Simulation summary

[PBEsol on HSE06 geometries] 4H-SiC, Sc_Si-Mg_Si, 4H polytype, charge +1, spin 2, on the hexagonal site of Si and the quasi-cubic site of Si, about Cs symmetry, nucleus: C with 3 Si at 1.85 to 1.86 Å and 1 Mg at 2.15 Å, 6.63 Å from the atom with the most spin (remark: the ground state is unsure; not a gapped ground state in this method): isotropic ¹³C hyperfine coupling a = 6.50 MHz, axial ¹³C hyperfine coupling b (A∥ = a + 2b) = 6.77 MHz, net spin on the atom (in its Voronoi cell) = 0.324 electrons